Computed values

According to r²SCAN, ordered Sc0.5In0.5N [C2/m] (remark: without LO-TO splitting) has a top optical phonon of 600 cm⁻¹.